First-principles data

excess Sr atom dissolved in methylated organosilicate (SiCOH), one –CH3 per Si, charge 0, mean over cells' lowest sites by r²SCAN (remark: not checked against measurements; the glass is a bond-switching model) -> solution energy with bulk strontium as the reference state -0.01 eV, dissolution energy with respect to a free Sr atom -1.84 eV
monolayer SnTe in the SnS structure, in a form with the polar displacement turned along the zigzag axis, on the polar form's lattice by r²SCAN (remark: not checked against measurements) -> energy referenced to the polar state 30.26 meV per 4-atom cell
gas-phase reaction WO2I2 + SiH4 → WO2HI + SiH3I by ωB97M(2)//PBE0-D3(BJ) (remark: not checked against measurements) -> reaction enthalpy ΔH_r at T = 298 K 64.3 kJ mol⁻¹
freestanding Hf₀.₅Zr₀.₅O₂ membrane with (100) faces and 6 cation layers, derived from the polar oIII polymorph (Pca2_1), polar axis c, Hf and Zr in alternate planes, with 1 HCl taken up on each face per 26 Å² cell by one-shot HSE06 on r2SCAN+rVV10 orbitals and geometries (remark: not checked against measurements; sensitive to the arrangement of H) -> ionisation energy change ΔIE from the bare film (bulk band-edge reference, two-face average) 0.56 eV
a-In-Zn-O (cation ratio In:Zn = 1:2), O atom (bonded to 2 In and 2 Zn; 2.80 Å from the defect) at an O vacancy holding one H (charge +1; as H on metal; the missing O was bonded to 2 In and 2 Zn; nearest metals Zn at 2.0 Å, Zn at 2.1 Å, In at 2.1 Å, In at 2.4 Å and Zn at 3.4 Å) by r²SCAN (remark: such values missed their lab check; a learned potential made the glass) -> ¹⁷O QCC (C_Q) 3.48 MHz, quadrupolar asymmetry 0.28
interstitial Mg in amorphous SiBCN containing 8% H, mean over cells' lowest sites by PBEsol on r2SCAN geometries (remark: not checked against measurements; the glass is a bond-switching model; the guest binds to a flaw of the glass in some cells; this method may prefer other sites; a charge between them is left out, as it didn't stay on the guest) -> (0/2+) CTL above the VBM 0.09 eV
wurtzite GaN co-doped with Zn (25% of cation sites) and Zr (25% of cation sites), stress-free, one quasi-random Ga24Zn12Zr12N48 cell, uniform polarization reversal through the layered hexagonal structure by r²SCAN (remark: not checked against measurements) -> activation barrier for ferroelectric switching 200.0 meV per formula unit, relative energy of the reversed state (initial state = 0, dopants not redistributed) -2.1 meV per formula unit, half of the polarisation reversal 2P_s along the c-axis 112.2 μC/cm2
a-InGaZnO₄ obtained at a quenching rate of 270 K ps⁻¹, O atom (neighbours Zn at 1.90 Å (which has 4 O), Zn at 2.00 Å (4 O), Zn at 2.02 Å (5 O), Zn at 2.10 Å (4 O); 2.6 Å from the defect) at interstitial H (charge -1; as H on metal; nearest metals Zn at 1.7 Å, Zn at 1.7 Å, Zn at 2.4 Å, Zn at 2.5 Å and Zn at 3.0 Å) by LAK on r2SCAN geometries (remark: such values missed their lab check; a learned potential made the glass; usually not the lowest form at this charge) -> ¹⁷O QCC (C_Q) 4.14 MHz, quadrupolar asymmetry 0.37
monoclinic HfO2 (P21/c), interstitial Fe, charge +3, 3 unpaired electrons, no free-carrier scattering, 1e20 defects/cm³, averaged over directions by HSE06 (partly with r2SCAN force constants) + T-matrix and Boltzmann transport (remark: the same calculation in r2SCAN missed its lab check on dopants that give free carriers; the defect's scattering is probably a little low; leaves out scattering by the defect's spin or reorientation; the host's anharmonic force constants fit less well than usual) -> lattice thermal conductivity at 300 K with a boundary scattering length of 20 nm 4.47 W m-1 K-1, lattice thermal conductivity at 300 K with a boundary scattering length of 100 nm 6.61 W m-1 K-1, lattice thermal conductivity at 300 K with a boundary scattering length of 1000 nm 9.11 W m-1 K-1
gas-phase reaction TeH(hmds) → Te + SiMe3(NHSiMe3), hmds: bis(trimethylsilyl)amido by ωB97M(2)//PBE0-D3(BJ) (remark: not checked against measurements; the products need a change of spin) -> single-step barrier height in enthalpy at 298 K 139.5 kJ mol⁻¹
O vacancy (V_O) in an MIM stack of amorphous HfO₂ with W(110) electrodes, 9.6 Å from the electrode's outer plane at interface 1, in the amorphous HfO2, at a site bonded to 2 Hf, 8.8×10¹³ per cm² by LAK (remark: one site in one model; only metastable here; another charge is nearly as low) -> defect charge state with E_F aligned to the electrode Fermi level 0.00 e, number of electrons donated to the metal gate by the defect, Bader partitioning 0.02
amorphous In-Ga oxide (In:Ga = 2:1), In atom (bonded to 5 O; 3.34 Å from the defect) at interstitial H (charge -1; as H on metal; nearest metals In at 1.9 Å, In at 1.9 Å, Ga at 2.5 Å, Ga at 2.6 Å and In at 3.2 Å) by LAK on r2SCAN geometries (remark: such values missed their lab check, which had only other elements; a learned potential made the glass; usually not the lowest form at this charge; includes a lasting rearrangement of the glass) -> ¹¹⁵In nuclear quadrupole coupling constant (C_Q) 127 MHz